First-principles data

| Formula | Symmetry | System | Theory | Remark | Result |
|---|---|---|---|---|---|
| ordered MoSe0.5Te1.5 | - | free-standing 2D crystal, uniaxial strain εxx = -1%, x ∥ shortest lattice vector | HSE | doubtful | ionization energy 5.5 eV |
| tetragonal CrTaO4 | #109 | biaxial ε∥ = +2.4%, (110) plane | HSE | - | magnetic moment 0.5 μB per atom |
| trigonal Al2GaP2As | #156 | - | GGA-PBEsol | - | volume 22 Å³ per atom |
| orthorhombic HfSnO4 | #65 | biaxial ε∥ = -1.5%, (001) plane | LDA | - | calculated band gap 2.2 eV |